Calculated properties

Calculations on Ruddlesden–Popper Sr3Ti2O7 in I4/mmm, tetragonal with DFT (r2SCAN) yield a density of 5.05 g/cm³, an energy above competing phases of -2 meV/atom and a cohesive energy of 6.28 eV/atom.
Calculations on Sb_{Mo} in ordered W0.5Mo0.5O3 in Amm2, orthorhombic with the study of a defect (r2SCAN, against HSE06's band edges, with one trapped carrier's self-interaction removed) yield a defect's formation energy in mid-gap, under the growth that favours it of 1.97 eV.
Calculations on Li16Tl15Zn16NiS32 in P1, triclinic with r2SCANh yield a formation energy of -0.95 eV/atom.
Calculations on the (1 1 0) surface plane of L21 YAg2In with BEEF-vdW, on RPBE's structures yield an adsorption energy of O by BEEF-vdW of -2.37 eV.
Measurements on NaSbO3 (ilmenite, R-3) find a band gap of 3.6 eV. With r2SCAN+rVV10, we obtain for orthorhombic perovskite sodium antimonate a computed band gap of 2.19 eV.
Calculations on Co3Ru4 in R-3m, rhombohedral with DFT (r2SCAN) yield a bulk modulus of 221 GPa.
Calculations on Zn4V2O9 in P21 with hybrid DFT (HSE06) yield a net magnetic moment of 0.00 μB/atom.
With hybrid DFT (HSE06), we obtain for Sr3Ge2O7 in P21/m a computed band gap of 4.55 eV.
Calculations on orthorhombic bismuth ferrite with hybrid DFT (HSE06) yield a computed band gap of 2.92 eV.
Calculations on the (0001) surface plane of ZrFe3Ge2 in P63/mmc, hexagonal with DFT (r2SCAN) yield a surface energy of 1.81 J/m2.
Calculations on Th2Au2In in P4/mbm with DFT (r2SCAN) yield a volume of 25.7 Å³/atom.
With DFT (r2SCAN), we obtain for RuRh2 in I4/mmm a density of 12.44 g/cm³, an energy above competing phases of 10 meV/atom, a cohesive energy of 5.70 eV/atom and a states at Fermi level of 0.93 per eV per atom.
With hybrid DFT (HSE06), we obtain for In2SnTe in I-42d, tetragonal a complexity factor of the holes in HSE06 of 1.6, a hole mass in HSE06, in the lightest direction of 0.45 mₑ, a hole mass in HSE06, in the heaviest direction of 0.45 mₑ, a least vertical distance from the holes' band to the next, near its edge, in HSE06 of 0.01 eV, an assured complexity factor of the holes in HSE06 of 1.6 and an assured density-of-states mass of the holes in HSE06 of 0.61 mₑ.
With DFT (r2SCAN), we obtain for Bi15PtV16O64 in I-4m2, tetragonal a formation energy of -2.06 eV/atom.
With r2SCAN+rVV10, we obtain for Hf3Te4 in C2/m a bulk modulus of 71 GPa.
Calculations on Sr24ZrGe7O40 in Imm2, orthorhombic with r2SCANh yield a volume of 14.9 Å³/atom.